Crystal & Case & Functional & Remark & Result \\
\hline
a-InGaZnO (In:Ga:Zn = 3:1:1) & O atom (bonded to 1 In and 2 Ga; 3.81 Å from the defect) at interstitial H (charge -1; as a hydroxyl; nearest metals Ga at 2.4 Å, In at 2.5 Å, In at 2.6 Å, Ga at 2.9 Å and In at 3.1 Å) & DFT-r2SCAN & such values missed their lab check; a learned potential made the glass; it may ionize in a larger cell; metals trap two of the electrons, and in HSE06 such forms are almost never as stable as charge +1; includes a lasting rearrangement of the glass & ¹⁷O quadrupolar coupling constant C_Q 5.65 MHz; EFG asymmetry parameter η 0.42 \\
a-In-Zn-O (cation ratio In:Zn = 1:3) & O atom (bonded to 4 Zn; 2.91 Å from the defect) at interstitial H (charge -1; as a hydroxyl; nearest metals Zn at 2.5 Å, In at 2.5 Å, Zn at 2.6 Å, In at 2.7 Å and Zn at 2.7 Å) & HSE06 on r2SCAN geometries & such values missed their lab check; a learned potential made the glass; it may ionize in a larger cell; metals trap two of the electrons, and in HSE06 such forms are almost never as stable as charge +1 & ¹⁷O quadrupolar coupling constant C_Q 2.87 MHz \\